* amorphous HfO2 with 6.7 OH per nm², reaction GaCl3 → GaCl2* + Cl* at a full inhibitor layer of (dimethylamino)trimethylsilane (bound by SiMe3(NMe2) + H* → SiC3H9* + C2H7N; 2.5 per nm²), 1.19 nm² cell, gas at 10 Pa: transition-state theory on rev-vdW-DF2//r2SCAN+rVV10 (remark: not checked against measurements; one patch of a glass that a learned potential made; with estimated vibrations) log10 of the rate constant from the adsorbed state in s⁻¹ at 250 °C 0.1
* clean TiN(100) surface, reaction Co(CO)3(NO) → O* + C3CoNO3* at a full inhibitor layer of butanethiol (bound by BuSH → C4H9S* + ½ H2; 5.6 per nm²), 1.78 nm² cell, gas at 10 Pa: transition-state theory on optB88-vdW//r2SCAN+rVV10 (remark: not checked against measurements; a higher saddle may lie on the way; an unconfirmed saddle; its electronic state is in doubt; the inhibitors move aside, over an unknown barrier; the reference layer relaxed to a lower form; with estimated vibrations) log10(net TOF / s⁻¹) at 150 °C, without competing reactions -29.2, log10(net TOF / s⁻¹) at 250 °C, without competing reactions -24.0, log10(net TOF / s⁻¹) at 350 °C, without competing reactions -21.5